DFT results

KH4F5 [I41/a], Se substituting for F (3-fold site), 1 in 20
functional: DFT-PBEsol
substitutional energy: 5.36 eV